At the RPBE level, Br substituting for Se in Mg2HgS2Se (space group P3m1) (1 in 4) (remark: doubtful: it includes the strain energy of another functional's geometry) shows a substitutional energy of 0.46 eV.
According to PBEsol, an arsenic-for-selenium substitution (As_Se) in SnGe2SeTe2 (space group P3m1) (1 in 4) has a substitutional energy of 0.80 eV.
According to LDA, a silicon-for-antimony substitution (Si_Sb) in In2PSb (space group P-4m2) (1 in 8) (remark: doubtful: it includes the strain energy of another functional's geometry) has a substitutional energy of 0.95 eV.
According to PET-OMAD-S (machine-learned potential), a lithium-for-mercury substitution (Li_Hg) in β-mercury sulfide (1 in 16) has a substitutional energy of -1.26 eV.
According to rev-vdW-DF2, Ta substituting for W in WMoS2Te2 (space group P3m1) (1 in 4) has a substitutional energy of -0.96 eV.
According to PBE, a cadmium-for-gallium substitution (Cd_Ga) in Mo6GaAl (space group Pm-3) (1 in 4) (remark: doubtful: it includes the strain energy of another functional's geometry) has a substitutional energy of 2.14 eV.
According to PET-OMat-S (machine-learned potential), a zinc-for-indium substitution (Zn_In) (site 1 of 2) in In2GaSb3 (space group P3m1) (1 in 8) has a substitutional energy of 0.19 eV.
According to PBEsol, a cobalt-for-iridium substitution (Co_Ir) in A15 Ti3Ir (space group Pm-3n) (1 in 8) has a substitutional energy of 1.80 eV.
At the TPSS level, O substituting for S in ZrSiS (space group P4/nmm) (1 in 8) (remark: doubtful: it includes the strain energy of another functional's geometry) shows a substitutional energy of -0.89 eV.
At the PET-OMAD-S (machine-learned potential) level, a lead-for-indium substitution (Pb_In) in 3R-silver indium oxide (1 in 7) shows a substitutional energy of 2.06 eV.
According to WC, a hafnium-for-scandium substitution (Hf_Sc) in C14 ScOs2 (1 in 12) (remark: doubtful: it includes the strain energy of another functional's geometry) has a substitutional energy of -0.01 eV.
At the PET-OMat-S+D3(BJ) (machine-learned potential) level, an aluminum-for-hafnium substitution (Al_Hf) in Mg2GeHfO6 (space group R3) (1 in 4) shows a substitutional energy of 3.22 eV.
According to MACE-MPA-0 (machine-learned potential), Al substituting for Zn (site 2 of 2) in 4H-ZnS (space group P63mc) (under +1.6% of biaxial strain in the (0001) plane, 1 in 16) has a substitutional energy of -0.40 eV.
At the LDA level, an oxygen-for-nitrogen substitution (O_N) (next to 3 Ge) in Ge3Si3N8 (space group R3) (1 in 16) (remark: doubtful: it includes the strain energy of another functional's geometry) shows a substitutional energy of -0.17 eV.
According to PBE, a germanium-for-aluminum substitution (Ge_Al) (site 3 of 3) in CoAg2Al3 (space group P3m1) (1 in 12) has a substitutional energy of 0.56 eV.
At the PET-OMAD-S (machine-learned potential) level, a gallium-for-silicon substitution (Ga_Si) (site 3 of 3) in SnSi3Ge4 (space group C2) (1 in 12) shows a substitutional energy of -0.07 eV.